DFT results

a Si dangling bond (backed by two C and one O) near the interface of SiO2 on 3C-SiC(001), 0.8 Å into the 3C-SiC from interface 1, total charge 0, reaction: Si• + HF → Si-F + H by RPBE (remark: one path at one site in one model; the released atom ends up bonded, not free; not checked against measurements) => initial-state energy relative to the isolated neutral dangling bond and gas-phase HF 0.14 eV, apparent activation energy relative to the separated neutral dangling bond and gas-phase HF 1.86 eV